Calculated properties

According to DFT (PBEsol), ordered In0.5GaAl0.5Se3 (#146) (remark: doubtful) has a density of states within about 0.2 eV of the Fermi level of 0.013 states/eV per atom.

At the GFN1-xTB (tight binding) level, B3SbN2As2 (#156) shows a bulk modulus of 133 GPa.